First-principles data

crystal & symmetry & theory & bulk modulus [GPa] & observed \\
\hline
Y3Co4B4N3 & I4/mmm & r²SCAN & 215 & - \\
SnCdEu & P63mc, no. 186 & r²SCAN & 46 & - \\
BaPdPtAs2 & I4/mmm & r²SCAN & 94 & - \\
gamma-Ge3N4 & Fd-3m, no. 227 & r²SCAN & 247 & bulk modulus = 296 GPa (γ) \\